formula & space group & case & method & remark & result \\
\hline
cubic AlO₄V & No. 216 & - & LDA & - & mean electron mass 3.03 m_e \\
Nb4Ru2Mo3 & P-3m1 & - & MACE-MPA-0 (machine-learned potential) & - & lowest optical phonon at the zone centre (negative if imaginary) 120.2 cm⁻¹ \\
orthorhombic Br₅ClCs₂V₂ & No. 38 & - & HSE06 & not the ground state & theoretical band gap 3.4 eV \\
tetragonal In₃LaPt & No. 107 & +2% biaxial strain in the (001) plane & PET-OMAD-S (machine-learned potential) & doubtful: it relaxed to a cell whose proportions differ from the given one's by over 8% & lowest optical phonon at the zone centre (negative if imaginary) 24.71 cm⁻¹ \\
orthorhombic Ca₃O₄Zn & No. 65 & - & r²SCAN & - & volume 13 Å³/atom \\
monoclinic S₂SeTe₂Zn₅ & No. 8 & -2% biaxial strain in the (001) plane & SevenNet-0 (machine-learned potential) & without LO-TO splitting & top optical phonon 257 cm-1 \\
Mg2CdZnO4 & R-3m & - & MACE-MPA-0 (machine-learned potential) & - & volume 11 Å³/atom \\
CsLiCdS2 & P3m1 & - & PET-MAD-S 1.6 (machine-learned potential) & - & elastic constant C44 21.41 GPa; Poisson's ratio (Hill average) 0.262; longitudinal speed of sound in a polycrystal 3.891 km/s; transverse speed of sound in a polycrystal 2.210 km/s; elastic Debye temperature 246.5 K \\
hexagonal ordered MoSe₁.₅Te₀.₅ & No. 187 & - & PBEsol+DMFT & - & largest lasting moment of a d shell in the paramagnet 0.036 μB; largest instantaneous moment of a d shell 1.781 μB \\
tetragonal Ga₂LiRbS₄ & No. 82 & +1% biaxial strain in the (100) plane & GLLB-SC & - & theoretical smallest direct gap 4.409 eV \\
V2MoAl & P42/mmc & - & PBEsol & - & elastic constant C33 289.6 GPa; elastic constant C44 46.28 GPa; Poisson's ratio (Hill average) 0.360; longitudinal speed of sound in a polycrystal 6.415 km/s; transverse speed of sound in a polycrystal 3.004 km/s; elastic Debye temperature 418.3 K \\
tetragonal GeMgN₂ & No. 122 & - & r²SCAN & - & mean electron mass 0.25 m_e \\
monoclinic Rb₂Se₄Sn₂Sr & No. 12 & - & r²SCAN & - & lattice constant a 18.09 Å; lattice constant b 4.250 Å; lattice constant c 8.858 Å; density 4.487 g/cm³; mean distance to the nearest neighbour 2.896 Å; β of the conventional cell 118.1 ° \\
triclinic AlGaMgSe₃Te & No. 1 & - & r²SCAN & - & volume 27 Å³/atom \\
rhombohedral AlN₄ScY₂ & No. 166 & - & OFR2 & - & energy of formation -1.7 eV/atom \\
KCl2F & P4/mmm & - & LAK & - & volume 24 Å³/atom \\
cubic FeV₄W₃ & No. 229 & - & HSE06 & - & density of states within about 0.2 eV of the Fermi level 0.380 states/eV per atom \\
tetragonal HfLiTi & No. 129 & - & HSE06 & - & lowest optical phonon at the zone centre (negative if imaginary) 60.03 cm⁻¹ \\
CdGaAsS & R3m & - & evGW0@r2SCAN & - & theoretical band gap 1.7 eV \\
cubic PtRu₄Ti & No. 216 & - & r²SCAN & - & density 12.02 g/cm³; mean distance to the nearest neighbour 2.639 Å; lattice constant a 7.099 Å; mean distance from the Ru site to its 6 nearest neighbours 2.510 Å \\
tetragonal O₄SiTi & No. 119 & - & r²SCAN & - & theoretical smallest direct gap 2.829 eV \\
YSc3Ga2N6 & P2/m & on the lattice of YSc3In2N6 & HISS & - & theoretical smallest direct gap 2.131 eV \\
orthorhombic Si₂TaTi₃ & No. 65 & - & MS1 & - & density of states within about 0.2 eV of the Fermi level 0.738 states/eV per atom \\
NaCl-type MgTe & - & - & r²SCAN & - & mean lattice thermal conductivity at 300 K 4.942 W/(m K); mean lattice thermal conductivity at 300 K with a single isotope of each element 5.026 W/(m K) \\